Task: estimate the DFT (PBE) result for A15 Mo₃Ga.
Answer: unit-cell edge length a 4.960 Å
Experimentally, it has a = 4.943 Å (β-W type).

Task: estimate the DFT (PBEsol) result for titanium-site manganese in tetragonal HfTiC₂ in P4/mmm, No. 123 (x_Mn = 25%).
Answer: unit-cell edge length a 3.152 Å, unit-cell edge length c 4.431 Å, mean dopant-site bond length (CN = 6) 2.205 Å and relative variation of the volume per atom -1.393 %

Task: estimate the DFT (PBEsol) result for HfTi2N3 in P-3m1.
Answer: unit-cell edge length a 3.060 Å and unit-cell edge length c 7.424 Å

Task: estimate the DFT (PBE) result for arsenic-site tin in rhombohedral InGaAsSb in R3m, No. 160 (x_Sn = 14.3%).
Answer: unit-cell edge length a 4.411 Å, unit-cell edge length c 21.65 Å, mean dopant-site bond length (CN = 4) 2.759 Å and relative variation of the volume per atom 1.950 %

Task: estimate the r2SCAN meta-GGA result for monoclinic Sc₅InN₆ in C2/m, No. 12.
Answer: unit-cell edge length a 14.00 Å, b lattice parameter 3.212 Å, unit-cell edge length c 6.400 Å, volumetric mass density 5.020 g/cc, average nearest-neighbor distance ⟨dNN⟩ 2.238 Å and conventional unit cell angle β 103.2 deg

Task: estimate the DFT (PBEsol) result for nitrogen-site carbon (next to 3 Sn) in rhombohedral Sn₃Ge₃N₈ in R3, No. 146 (site fraction 1/16).
Answer: unit-cell edge length a 10.16 Å, unit-cell edge length c 6.216 Å, mean dopant-site bond length (CN = 3) 2.031 Å and relative variation of the volume per atom 1.637 %

Q: What does PBE+D3(BJ) give for monoclinic TiSnSe₄ in P2/m, No. 10?
A: The unit-cell edge length a is 5.812 Å, the b lattice parameter is 3.641 Å, the unit-cell edge length c is 6.595 Å, the volumetric mass density is 5.741 g/cc, the average nearest-neighbor distance ⟨dNN⟩ is 2.596 Å and the conventional unit cell angle β is 90.35 deg.

Q: What does r2SCAN meta-GGA give for Br substituting for Te in PtBiTe in P213 (1 in 8)?
A: The unit-cell edge length a is 6.731 Å, the mean dopant-site bond length (CN = 4) is 2.891 Å and the relative variation of the volume per atom is 0.306 %.

Q: What does DFT (PBEsol) give for silicon-site boron (site 5 of 5) in triclinic Ge₃Si₅ in P1, No. 1 (site fraction 1/20)?
A: The unit-cell edge length a is 3.828 Å, the b lattice parameter is 6.334 Å, the unit-cell edge length c is 7.346 Å, the mean dopant-site bond length (CN = 4) is 2.053 Å and the relative variation of the volume per atom is -3.019 %.

Task: estimate the PBE+D3(BJ) result for monoclinic PbCdI₄ in P2/m, No. 10.
Answer: unit-cell edge length a 6.876 Å, b lattice parameter 4.358 Å, unit-cell edge length c 7.736 Å, volumetric mass density 5.926 g/cc, average nearest-neighbor distance ⟨dNN⟩ 3.059 Å and conventional unit cell angle β 90.64 deg

Q: What does r2SCAN meta-GGA give for monoclinic Ga₅P₂As₃ in Cm, No. 8?
A: The unit-cell edge length a is 6.832 Å, the b lattice parameter is 19.72 Å and the unit-cell edge length c is 3.946 Å.

Q: What does PBE+D3(BJ) give for sulfur-site bismuth in hexagonal WS₂ in P6₃/mmc, No. 194 (site fraction 1/16)?
A: The unit-cell edge length a is 3.163 Å, the unit-cell edge length c is 12.54 Å, the mean dopant-site bond length (CN = 3) is 2.874 Å and the relative variation of the volume per atom is 3.910 %.

Q: What does PBE+D3(BJ) give for Bi substituting for Se in In4Te2SeS in P3m1 (1 in 4)?
A: The unit-cell edge length a is 4.189 Å, the unit-cell edge length c is 16.85 Å, the mean dopant-site bond length (CN = 3) is 2.859 Å and the relative variation of the volume per atom is 1.303 %.

Q: What does DFT (PBEsol) give for monoclinic YSc₂AlN₄ in C2, No. 5?
A: The unit-cell edge length a is 6.325 Å, the b lattice parameter is 12.64 Å, the unit-cell edge length c is 5.537 Å and the conventional unit cell angle β is 124.7 deg.

Q: What does PBE+D3(BJ) give for monoclinic Hf₃NbS₈ in P2/m, No. 10?
A: The unit-cell edge length a is 6.116 Å, the b lattice parameter is 3.520 Å and the unit-cell edge length c is 11.49 Å.

Task: estimate the DFT (PBE) result for nitrogen-site carbon (next to 1 Si) in rhombohedral ZnSiN₂ in R3m, No. 160 (site fraction 1/14).
Answer: unit-cell edge length a 3.082 Å, unit-cell edge length c 15.80 Å, average nearest-neighbor distance at the doped site 1.738 Å and relative variation of the volume per atom 0.460 %